First-principles data

Sn3SiAs4S4 [P1, no. 1] by rev-vdW-DF2 (remark: doubtful: the cell and its end members may not have kept one structure) => energy of mixing from SiAsS and SnAsS in the P-1 structure 6.921 meV/atom
(001) KCuS surface [Pnma, no. 62], 6.2 Å thick film by r2SCAN => ionization energy 3.27 eV
Mg2Rh [Cmcm, no. 63], neutral missing Mg atom (v(Mg)) (12-fold site), 36-atom host supercell by HSE06 => density of states within about 0.4 eV of the Fermi level 0.243 states/eV per atom
InGa5N5Sb [P3m1, no. 156], neutral missing Ga atom (v(Ga)) (site 3 of 5), 36-atom host supercell by r2SCAN => mean outward shift of the defect site's first shell of neighbours 0.314 Å, largest shift of a host atom 0.431 Å
Hg4N2ICl [P6_3/mmc, no. 194] by PET-OMat-S (machine-learned potential) => elastic constant C44 12.01 GPa, highest zone-centre vibration of the computed cell 654.1 cm⁻¹, energy of mixing from Hg2NCl and Hg2NI in the P63/mmc structure -2.131 meV/atom, Poisson's ratio (Hill average) 0.350, longitudinal speed of sound in a polycrystal 3.052 km/s, transverse speed of sound in a polycrystal 1.468 km/s
La9ScSn2 [P4/mmm], neutral La interstitial, 24-atom cell by HSE06 => density of states within about 0.4 eV of the Fermi level 0.877 states/eV per atom
GeSe [Cm], neutral Cu interstitial, 30-atom cell, Ge-rich by SevenNet-0 (machine-learned potential) => formation energy 0.03 eV
NiAu2In [P4/mmm, no. 123] by PBEsol => density of states within about 0.4 eV of the Fermi level 0.467 states/eV per atom
CuTiGe [I4/mmm, no. 139], Al dopant on a Ge site (Al(Ge)), 1/18 substitution by HSE06 => density of states within about 0.4 eV of the Fermi level 0.303 states/eV per atom
Ga2AlBN4 [P-42m], Ge substituting for B, 1 in 4 by PBEsol => substitution energy 2.53 eV
Mg2CdSe3 [Cc] by r2SCAN+SOC (remark: doubtful: it includes the strain energy of another functional's geometry) => formation energy -1.23 eV/atom
BaPdCuSi [R3m] by r2SCAN => volume 22.2 Å³/atom